Simulation summary

## α-cristobalite SiO2(101) with 4.9 single silanols per nm², band of the O-H stretch of hydrogen-bonded OH bonded to Si (2 modes per cell) at the reacting site before the step Hf-O-H* + TiCl4 → Hf-O-TiCl3* + HCl (earlier: HfCl4 binds at O-H and loses Cl as HCl, then H2O replaces the grafted group's Cl with OH, releasing HCl (three times)), 1.6 nm² cell
r2SCAN+rVV10 results
remark: not checked against measurements
infrared intensity (per cell, field normal to the surface): 450 km/mol